DFT results

| Crystal | Space group | System | Theory | WF [eV] |
|---|---|---|---|---|
| La-Y-Ga compound La4YGa5 | P4/mmm, tetragonal | (1 0 1) slab, 14.4 Å thick film | SOGGA | 3.2 |
| GdTe3 | Cmcm | sheet, 2 layers | rVV10+SOC | 5.0 |
| Ni-Ag-Al compound Ni4AgAl5 | P4/mmm, tetragonal | (1 1 0) slab, 4.1 Å thick film | BEEF-vdW | 4.9 |
| Hf2ZrTiN2 (hafnium zirconium titanium nitride) | Amm2, orthorhombic | (0 1 0) slab, 3.7 Å thick film | HSE06 | 3.8 |